Crystal & Symmetry & Case & Functional & Remark & Result \\
\hline
Cs2SiH6 & P-3m1 & - & PET-MAD-S 1.6 (machine-learned potential) & doubtful: it relaxed to a cell whose proportions differ from the given one's by over 8% & E_form -0.24 eV per atom \\
Al2In3B3P8 & P222 & - & PBEsol & - & electron effective mass 0.36 mₑ \\
PdBaS2 & - & (110) slab, about 11 Å thick, with strontium in place of the outermost barium & PBEsol & - & E_vac − E_CBM 3.29 eV \\
Al6PtRh5 & Cmmm & neutral vacancy on the Al sublattice (next to 6 Al, 1 Pt and 7 Rh), 36-atom simulation cell, with respect to the elemental phases & vdW-DF & doubtful: it includes the strain energy of another functional's geometry & formation energy 1.53 eV \\